When the gas-phase dissociation MeNO2 → NO2 + CH3 (parent molecule: nitromethane) is calculated with PBE0-D3(BJ)//ωB97X-D3(BJ) (remark: not checked against measurements), the bond dissociation energy at 0 K is 2.46 eV.